Crystal; Symmetry; Case; Method; Mean atomic volume [Å^3/atom]
Ti2TaVN6; P4mm; no spin; r2SCAN meta-GGA; 14.2
In2TeS4; I4/m; -; r2SCAN+rVV10; 25.6
potassium trivanadate; P21/m; -; r2SCAN+rVV10; 13.7
Ta3SiBi2; P-1; -; r2SCAN meta-GGA; 22.6
CoMoF7; P-1; -; r2SCAN+U+rVV10; 12.9
ZnMoN2; R3m; -; r2SCAN meta-GGA; 10.4
AuCrF7; P-1; -; r2SCAN+U+rVV10; 13.6
SrPb2SnTeSe3; Pmmm; -; r2SCAN+rVV10; 30.4
LiCa3IrO6; R-3c; -; r2SCAN meta-GGA; 12.0
YBiSnO6; P2/c; -; r2SCAN+rVV10; 12.7
Ca2LaSnN; P4/mmm; -; r2SCAN meta-GGA; 24.6
CuGa2Si2N5; C2; -; r2SCAN meta-GGA; 10.3
ordered Mg0.5Zn0.5GeAs1.5P0.5; P1; -; r2SCAN+rVV10; 22.7
radium telluride; Cmcm; -; r2SCAN meta-GGA; 44.3
CaIn3Ge4; P21/m; -; r2SCAN meta-GGA; 26.0
Zn2Co3AlS8; P-43m; -; r2SCAN meta-GGA; 16.2
YCoHfN3; Pmmn; -; r2SCAN meta-GGA; 11.6
Ta4CuC3; P63/mmc; -; r2SCAN meta-GGA; 12.4
AgCu2AsO4; P1; -; r2SCAN+rVV10; 12.2
NbSbSe4; P3; -; r2SCAN+rVV10; 25.8
MnRhP; P-62m; -; r2SCAN meta-GGA; 13.5
LiCuMg6O8; Fm-3m; -; r2SCAN+U; 9.1
TcCCl7; P-1; -; r2SCAN+rVV10; 23.4
Zn2TiTe4; Pnnm; treated as non-magnetic; r2SCAN+rVV10; 27.7